DFT results

We ran HISS on C on Si's site next to F on O's site in alpha-quartz SiO2 (space group P3221) (net spin 0 μB at charge +1 and 1 μB at charge 0, in a metastable form at charge 0) (remark: such values missed their lab check) and found that its structural relaxation energy of the q = +1 state from the atomic positions of the q = 0 state is 2.70 eV, its dimensionless Huang–Rhys coupling constant S for the defect relaxing in charge state +1 from its charge 0 geometry is 48, its energy of the effective phonon mode at charge +1, 1D configuration coordinate for the +1/0 transition is 52 meV, its structural relaxation energy of the q = 0 state from the atomic positions of the q = +1 state is 2.08 eV, its dimensionless Huang–Rhys coupling constant S for the defect relaxing in charge state 0 from its charge +1 geometry is 33 and its energy of the effective phonon mode at charge 0, 1D configuration coordinate for the +1/0 transition is 57 meV.